Computed values

Q: What does HSE06@PBE give for a nanosheet of BiSbSeTe$_{2}$ (+1.6% uniaxial strain in its plane, at right angles to a shortest lattice vector) (remark: doubtful)?
A: The VBM depth below vacuum is 5.56 eV.

Task: estimate the vdW-DF result for a nanosheet of AgBr.
Answer: VBM depth below vacuum 6.67 eV

Task: estimate the DFT (PBE) result for a nanosheet of S$_{2}$W (+1.5% biaxial strain in its plane).
Answer: VBM depth below vacuum 5.64 eV

Q: What does HSE03 give for a nanosheet of MoSe$_{2}$ (+2.4% uniaxial strain in its plane, at right angles to a shortest lattice vector)?
A: The VBM depth below vacuum is 5.65 eV.